DFT results

Q: What does harmonic transition-state theory on RPBE//rev-vdW-DF2 give for the reaction Al(EtCp)(CH3)2* → Al(CH3)2* + (EtCp)* on Al/Ir-terminated IrAl(110)?
A: The log10 of the forward rate constant in s⁻¹ (200 °C) is 8.8, the log10 of the forward rate constant in s⁻¹ (300 °C) is 9.7, the log10 of the forward rate constant in s⁻¹ (400 °C) is 10.3, the log10 of the backward rate constant in s⁻¹ (300 °C, per site at unit coverages) is 6.4 and the log10 of the reaction probability per collision from the gas (300 °C) is -3.4.

Q: What does r2SCAN+rVV10 give for HfO2 (monoclinic, P21/c) (polar-phase (001) in-plane lattice, ε∥ = -2%, this phase in its lowest-energy epitaxial orientation) (remark: not checked against measurements)?
A: The energy relative to the polar Pca21 film is -36.4 meV per formula unit.